First-principles data

formula & space group & system & functional & remark & result \\
\hline
Rb$_{2}$CuAuCl$_{6}$ & I4/mmm, no. 139 & neutral point defect Cl$_{Au}$, 40 atoms/cell & PBEsol & doubtful & calculated electronic gap between occupied and empty levels 0.000 eV \\
TaAs & I4$_{1}$md, no. 109 & point defect W$_{As}$, 25% W substitution & HSE06 & - & calculated electronic gap between occupied and empty levels 0.000 eV \\
MnIn$_{2}$GeO$_{6}$ & R3, no. 146 & point defect Cu$_{Mn}$, 1 of 4 replaced & HSE06 & - & calculated electronic gap between occupied and empty levels 1.089 eV; net magnetic moment of the simulation cell (spin only) 16 Bohr magnetons; largest local spin magnetic moment μ$_{spin}$ 4.561 Bohr magnetons \\
Nb$_{3}$Te$_{5}$ & P1, no. 1 & neutral point defect v$_{Te}$ (site 7 of 10), 32 atoms/cell & HSE06 & - & calculated electronic gap between occupied and empty levels 0.000 eV \\